DFT results

Cd4Mg3ZnTe8 (I-4m2), at 1 GPa
functional: DFT (PBE)
average volume per atom: 34.4 A^3/atom

orthorhombic Al$_4$PAs$_3$ (Pmm2)
functional: DFT (PBEsol)
CBM effective mass: 0.30 m_e

SrMgOS (R3m), at 12 GPa
functional: HSE06@PBE
calculated band gap E$_g$: 3.61 eV

In2NSb (P-4m2)
functional: RPBE
remark: doubtful
DOS near E$_F$ (about ±0.2 eV): 0.395 states/eV per atom